First-principles data

Within DFT (LDA), a slab model of the (10-10) surface of aluminum arsenide (about 14 Å thick) is found to have a unit-cell edge length a of 3.976 Å, a unit-cell edge length b of 6.536 Å, an average distance from each atom to its closest neighbor of 2.412 Å and a thickness d from the bottommost to the topmost atom of 11.97 Å.
Within DFT-PBE, an Al dopant on a Si site (AlSi) (site 3 of 3) in ordered Zr0.25Ti0.75Si (space group Cmc21) (1 in 16) is found to have a unit-cell edge length a of 7.396 Å, a unit-cell edge length b of 10.23 Å, a c of 6.695 Å, a ⟨d_NN⟩ (dopant site, 9-fold coordination) of 2.656 Å and a ΔV_atom/V_atom of 0.800 %.
Within DFT-PBE, a Cd dopant on a Na site (CdNa) in NaMo3S3 (space group P63/m) (1 in 4) is found to have a unit-cell edge length a of 8.531 Å, a c of 4.448 Å, a ⟨d_NN⟩ (dopant site, 12-fold coordination) of 3.368 Å and a ΔV_atom/V_atom of 0.566 %.
Within DFT-PBE, a N dopant on an O site (NO) (next to 3 Mg and 1 Zn) in ordered Mg0.5Zn0.5O (space group P3m1) (1 in 18) is found to have a unit-cell edge length a of 3.299 Å, a c of 5.233 Å, a ⟨d_NN⟩ (dopant site, 4-fold coordination) of 2.022 Å and a ΔV_atom/V_atom of 0.638 %.
PtPdSe4 (space group P21/c) was studied in DFT-PBEsol, where its unit-cell edge length a equals 5.731 Å, its unit-cell edge length b equals 5.863 Å and its c equals 7.808 Å.
Within DFT-PBE, Sn4S5Se2Te (space group Cm) is found to have a unit-cell edge length a of 13.10 Å, a unit-cell edge length b of 7.680 Å, a c of 7.642 Å, a calculated density of 4.786 g cm⁻³, an average distance from each atom to its closest neighbor of 2.657 Å and a cell angle beta (conventional cell) of 123.8 deg.
Sb substituting for Pb in Li2PbHfSe4 (space group Pmm2) (1 in 4) was studied in DFT-PBEsol, where its unit-cell edge length a equals 3.880 Å, its unit-cell edge length b equals 5.443 Å, its c equals 8.511 Å, its ⟨d_NN⟩ (dopant site, 4-fold coordination) equals 2.720 Å and its ΔV_atom/V_atom equals -1.844 %.
Br substituting for Se (next to 3 Ta) in TaWSe4 (space group P-6m2) (1 in 16) was studied in rev-vdW-DF2, where its unit-cell edge length a equals 3.373 Å, its c equals 13.05 Å, its ⟨d_NN⟩ (dopant site, 3-fold coordination) equals 2.690 Å and its ΔV_atom/V_atom equals 0.262 %.
Sn substituting for As (site 3 of 5) in Al6PAs5 (space group Cm) (1 in 10) was studied in DFT (LDA), where its unit-cell edge length a equals 20.92 Å, its unit-cell edge length b equals 3.971 Å, its c equals 6.906 Å, its ⟨d_NN⟩ (dopant site, 4-fold coordination) equals 2.583 Å and its ΔV_atom/V_atom equals 2.208 %.
As substituting for Te in antifluorite Li2Te (space group Fm-3m) (6.25% As) was studied in DFT-PBEsol, where its unit-cell edge length a equals 6.416 Å, its ⟨d_NN⟩ (dopant site, 8-fold coordination) equals 2.620 Å and its ΔV_atom/V_atom equals -1.445 %.
ordered Sn0.5Ge0.5O2 (space group I41md) was studied in DFT-PBEsol, where its unit-cell edge length a equals 6.520 Å, its c equals 6.102 Å, its calculated density equals 6.538 g cm⁻³, its average distance from each atom to its closest neighbor equals 1.918 Å and its shortest interatomic distance equals 1.881 Å.
Within DFT-PBE, ZnSiH6 (space group Imma) is found to have a unit-cell edge length a of 6.360 Å, a unit-cell edge length b of 6.420 Å and a c of 9.340 Å.
YAuGe (space group Cmc21) was studied in DFT-r2SCAN, where its unit-cell edge length a equals 4.421 Å, its unit-cell edge length b equals 7.658 Å and its c equals 7.418 Å.
Within DFT-r2SCAN, a Zn dopant on an Al site (ZnAl) (site 2 of 2) in Sc4Al3N7 (space group R-3m) (11.1% Zn) is found to have a unit-cell edge length a of 3.074 Å, a c of 52.23 Å, a ⟨d_NN⟩ (dopant site, 6-fold coordination) of 2.209 Å and a ΔV_atom/V_atom of 0.965 %.
A W dopant on a Nb site (WNb) (3-fold site) in Nb3C2I (space group P-3m1) (8.33% W) was studied in DFT-PBEsol, where its unit-cell edge length a equals 3.239 Å, its c equals 9.441 Å, its ⟨d_NN⟩ (dopant site, 3-fold coordination) equals 2.088 Å and its ΔV_atom/V_atom equals -0.514 %.
Within DFT-r2SCAN, a Sn dopant on a Sb site (SnSb) in titanium diantimonide (space group I4/mcm) (1 in 16) is found to have a unit-cell edge length a of 6.724 Å, a c of 5.757 Å, a ⟨d_NN⟩ (dopant site, 5-fold coordination) of 2.949 Å and a ΔV_atom/V_atom of -0.060 %.
La3SiI5 (space group P-1) was studied in DFT-r2SCAN, where its unit-cell edge length a equals 8.503 Å, its unit-cell edge length b equals 9.954 Å, its c equals 10.09 Å, its calculated density equals 4.676 g cm⁻³, its average distance from each atom to its closest neighbor equals 3.016 Å and its shortest interatomic distance equals 2.184 Å.
WMnCo2P2 (space group Pmn21) was studied in DFT-PBEsol, where its unit-cell edge length a equals 3.542 Å, its unit-cell edge length b equals 5.792 Å, its c equals 6.660 Å, its calculated density equals 10.18 g cm⁻³, its average distance from each atom to its closest neighbor equals 2.259 Å and its shortest interatomic distance equals 2.176 Å.
Within rev-vdW-DF2, a Mo dopant on a Ta site (MoTa) in CrTaSe4 (space group P-6m2) (1 in 4) (remark: doubtful) is found to have a unit-cell edge length a of 3.317 Å, a c of 12.71 Å, a ⟨d_NN⟩ (dopant site, 6-fold coordination) of 2.551 Å and a ΔV_atom/V_atom of -1.254 %.
A Zn dopant on an In site (ZnIn) in In2GaAl3N6 (space group P31m) (1 in 6) was studied in DFT-PBE, where its unit-cell edge length a equals 5.645 Å, its c equals 5.352 Å, its ⟨d_NN⟩ (dopant site, 4-fold coordination) equals 2.043 Å and its ΔV_atom/V_atom equals -1.615 %.
Within DFT-r2SCAN, a Si dopant on an In site (SiIn) in AuIn2 (space group Fm-3m) (1 in 16) is found to have a unit-cell edge length a of 6.543 Å, a ⟨d_NN⟩ (dopant site, 4-fold coordination) of 2.682 Å and a ΔV_atom/V_atom of -1.307 %.
Within DFT-PBE, hexagonal close-packed lithium (remark: doubtful: the k-mesh, or the interpolation on it, may be too coarse) is found to have a unit-cell edge length a of 3.034 Å, a c of 5.080 Å, an average distance from each atom to its closest neighbor of 3.034 Å and a shortest interatomic distance of 3.034 Å. Experimentally, it has a = 3.111 Å (hexagonal).
An O dopant on a N site (ON) (next to 3 Ga and 1 In) in InGa3Al2N6 (space group P3m1) (1 in 18) was studied in DFT-PBEsol, where its unit-cell edge length a equals 3.206 Å, its c equals 15.94 Å, its ⟨d_NN⟩ (dopant site, 4-fold coordination) equals 2.086 Å and its ΔV_atom/V_atom equals 0.879 %.
Within DFT-PBEsol, InAlNSb (space group P3m1) is found to have a unit-cell edge length a of 3.877 Å and a c of 6.567 Å.
Within PBE+D3(BJ), an As dopant on a Se site (AsSe) (site 1 of 4) in Mo3NbS4Se4 (space group P3m1) (1 in 12) is found to have a unit-cell edge length a of 3.253 Å, a c of 24.40 Å, a ⟨d_NN⟩ (dopant site, 3-fold coordination) of 2.554 Å and a ΔV_atom/V_atom of -0.521 %.
Within DFT-r2SCAN, a Te dopant on a Sb site (TeSb) (next to 3 Al and 1 In) in InGaAl2Sb4 (space group Cm) (12.5% Te) is found to have a unit-cell edge length a of 14.68 Å, a unit-cell edge length b of 4.494 Å, a c of 7.708 Å, a ⟨d_NN⟩ (dopant site, 4-fold coordination) of 2.837 Å and a ΔV_atom/V_atom of 1.985 %.
Within DFT-PBE, a Si dopant on an As site (SiAs) in SrCo2As2 (space group I4/mmm) (25% Si) is found to have a unit-cell edge length a of 4.044 Å, a c of 10.86 Å, a ⟨d_NN⟩ (dopant site, 4-fold coordination) of 2.261 Å and a ΔV_atom/V_atom of -3.282 %.
zinc hexafluorozirconate (space group Fm-3m) was studied in DFT-PBE, where its unit-cell edge length a equals 8.151 Å.
ordered In0.5Ga0.5Se (space group P4/mmm) was studied in DFT-PBEsol, where its unit-cell edge length a equals 3.988 Å and its c equals 5.617 Å.
Within DFT-PBEsol, HfSiC2 (space group R3m) is found to have a unit-cell edge length a of 3.279 Å, a c of 16.69 Å, a calculated density of 7.392 g cm⁻³, an average distance from each atom to its closest neighbor of 1.963 Å and a shortest interatomic distance of 1.891 Å.
MnFeCo (space group P3m1) was studied in DFT-PBEsol (remark: doubtful), where its unit-cell edge length a equals 2.421 Å, its c equals 5.954 Å, its calculated density equals 9.325 g cm⁻³, its average distance from each atom to its closest neighbor equals 2.405 Å and its shortest interatomic distance equals 2.397 Å.
Within DFT-PBE, Sc2TaNbN4 (space group P-6m2) is found to have a unit-cell edge length a of 3.077 Å, a c of 10.63 Å, a calculated density of 7.999 g cm⁻³, an average distance from each atom to its closest neighbor of 2.217 Å and a shortest interatomic distance of 2.215 Å.